First-principles data

Compound; Symmetry; Functional; Result
SrCa2IrO5; Immm; DFT (r2SCAN); "stiffness coefficient c44 77.9 GPa; stiffness coefficient c55 63.7 GPa; stiffness coefficient c66 18.9 GPa"
Bi2Sn2Se5; P-3m1; r2SCAN+rVV10; "stiffness coefficient c11 87.0 GPa; stiffness coefficient c12 24.7 GPa; stiffness coefficient c13 25.0 GPa; stiffness coefficient c33 46.1 GPa; stiffness coefficient c44 26.2 GPa; stiffness coefficient c14 -12.7 GPa"
Ba4Ag4Si2Te9; Pbam; r2SCAN+rVV10; "stiffness coefficient c11 61.2 GPa; stiffness coefficient c12 26.4 GPa; stiffness coefficient c13 30.9 GPa; stiffness coefficient c22 62.3 GPa; stiffness coefficient c23 24.3 GPa; stiffness coefficient c33 64.5 GPa"
YZr2Zn9; R-3m; DFT (r2SCAN); "stiffness coefficient c11 175 GPa; stiffness coefficient c12 64.1 GPa; stiffness coefficient c13 68.0 GPa; stiffness coefficient c33 177 GPa; stiffness coefficient c44 66.6 GPa; stiffness coefficient c14 -1.8 GPa"